Calculated properties

D022 Mn3Ga (I4/mmm), at 4 GPa; PET-OMat-S (machine-learned potential); ΔH relative to P63/mmc -20.40 meV per atom
hcp Mn, at 10 GPa, started as hcp; RPA@PBEsol (remark: doubtful: it includes the strain energy of another functional's geometry); ΔH relative to P63/mmc -2.55 meV per atom
zinc-blende NbN (F-43m), at 1.5 GPa; rSCAN (remark: doubtful: it includes the strain energy of another functional's geometry); ΔH relative to P63/mmc 268.8 meV per atom